Calculated properties

GaAl7N8 (space group Cm), C on N's site, an ordered alloy, on the 2a site with 3 Al + 1 Ga neighbours at a mean 1.91 Å by r²SCAN (remark: the spin is unsure; this charge state isn't settled) → m_loc(C), q = +2, PAW-sphere projection 0.86 μB, m_loc(C), q = +1, PAW-sphere projection 0.60 μB